We ran MACE-MPA-0 (machine-learned potential) on CdZnCa2O4 (P-42m) (remark: doubtful: the cell and its end members may not have kept one structure) and found that its mixing enthalpy with respect to P-43m ZnCd3O4 and P-43m Ca3ZnO4 is -16.64 meV atom⁻¹.